crystal, symmetry, case, theory, energy of formation [eV/atom], observed
cobalt tetraboride, "Pnnm, #58", -, r2SCAN meta-GGA, -0.03, -
V₅Al₃N, "P6₃/mcm, #193", -, r2SCAN meta-GGA, -0.46, -
GdCo2Be3, P6/mmm, -, r2SCAN meta-GGA, -0.09, -
zirconium titanate, "Cmcm, #63", non-spin-polarized, r2SCAN+U, -3.40, ZrTiO4 (Pbcn): formation enthalpy -2024.1 kJ/mol (298 K)